DFT results

B3LYP-D4/C-PCM gives the second transition state in the aqueous cleavage of the Si-Br bond of Si(SiH3)3-Br (a cluster model of silicon after a halogen's etch) by water (4 further explicit waters, in pure water, associative path; at this point: Si-Br breaks and H transfer) a Si–Br(leaving group) distance of 3.018 Å and a magnitude of the imaginary wavenumber of 599 1/cm.